We ran HSE06 (relaxed in HSE06) on interstitial H in amorphous In-Hf oxide (In:Hf = 5:1) (remark: a learned potential made the glass; probably too shallow; leaves out levels buried in the valence band) and found that its SD over sites of the filled KS level of H, q = -1 is 0.17 eV.
When H interstitial in an amorphous In-Ge mixed oxide (In:Ge = 5:1 by moles of metal) is calculated with HSE06 (remark: a learned potential made the glass; probably too shallow; leaves out levels buried in the valence band), the SD over sites of the filled KS level of H, q = -1 is 0.17 eV.